Ta3N5 glass, reaction Ta-N + NH3 → Ta-NH2 + H-N of one molecule with one Ta-N bond, at one 1.97 Å bond picked for a low transition state, with the attacked Ta bonded to 5 N, and the leaving N to 3 Ta at angles of 100° and 135° to the bond, before the molecule comes; r2SCAN+rVV10 (remark: a learned potential made the glass); q_Bader(attacked Ta): 2.56 e; AIM charge on the departing nitrogen atom: -1.49 e